Computed values

- BaCaTi$_{2}$O$_{6}$ (space group Imm2), ε$_{biax}$ = +2% in the (100) plane: PBE harmonic average of the effective mass of holes over crystal directions 1.367 m_e
- PbGeCl$_{6}$ (space group P312): revPBE (remark: doubtful) harmonic average of the effective mass of holes over crystal directions 4.325 m_e
- Ge$_{2}$SSe$_{3}$ (space group C2), +2.4% equibiaxial strain in (001), other strain components zero: PBEsol (remark: doubtful) harmonic average of the effective mass of holes over crystal directions 0.492 m_e
- demicheleite-(I) (BiSI), uniaxially strained by -4.5% along [100]: AM05 harmonic average of the effective mass of holes over crystal directions 1.609 m_e